Simulation summary

r2SCAN gives ZrIrCuAl in F-43m a volume of 15.5 Å³/atom.

r2SCAN predicts that In6BiSb2Se3 in C2/m has a volume of 27.0 Å³/atom.

PET-OMAD-S (machine-learned potential) gives CaSc₄Ga₅ in P4/mmm a volume of 19.1 Å³/atom.

r2SCAN gives CaMg₃La₂Pt₄ in C222 a volume of 22.2 Å³/atom.

LDA gives Ba₂Rh in P3̄m1 a volume of 36.2 Å³/atom.

r2SCAN gives WNi₆Ga in P4/mmm a volume of 11.4 Å³/atom.

PET-MAD-S 1.6 (machine-learned potential) predicts that Ba₃Pd₂Ag₇ in R3̄m has a volume of 23.0 Å³/atom.

r2SCAN predicts that Fe₄Ni in R3̄m has a volume of 11.8 Å³/atom.

PET-OMat-S (machine-learned potential) gives TiTaMn in I4mm a volume of 15.0 Å³/atom.

PBEsol gives ordered In₀.₆Al₀.₄P in Cm a volume of 23.2 Å³/atom.

MACE-MPA-0 (machine-learned potential) predicts that YHf₄Co₅ in P4/mmm has a volume of 16.2 Å³/atom.

PBEsol predicts that In₂BiTe in Cmcm has a volume of 32.2 Å³/atom.